First-principles data

| crystal | system | functional | remark | change in work function on coating [eV] |
|---|---|---|---|---|
| bare Al(111) | ordered monolayer of the thiol C18H38S (R-SH → RS* + ½ H2, R = octadecyl), 4.84 molecules per nm², 1 per cell | rev-vdW-DF2 | this kind of calculation missed its lab check; such changes were mostly too negative; a thicker slab binds a little more weakly | -0.84 |
| pristine RuO2(110) | ordered monolayer of the alcohol C8H18O (R-OH → RO* + H*, R = octyl, H* on a surface anion), coverage 5.1 molecules nm⁻², 2 per surface cell | rev-vdW-DF2 | this kind of calculation missed its lab check; r2SCAN+rVV10's magnetism here may be an artefact; such changes were mostly too negative; protons moved, so the layer isn't quite the equation's product; without spin, though the layer may be magnetic | -1.41 |